DFT results

Within r2SCAN+rVV10, the reaction Ru(chd)(CO)3 → Ru(chd)(CO)2* + CO (Ru(chd)(CO)3 = tricarbonyl(1,3-cyclohexadiene)ruthenium) at a full inhibitor layer of (dimethylamino)trimethylsilane (bound by SiMe3(NMe2) + H* → SiC3H9* + C2H7N; 2.8 per nm²), less one molecule per cell, on amorphous SiO₂ with 4.1 OH per 100 Å² of surface (1.45 nm² cell) (remark: one patch of a glass that a learned potential made; the slab has a lower form) is found to have a reacting Ru-O distance at the transition state of 2.95 Å and a reacting Ru-C distance at the transition state of 3.11 Å.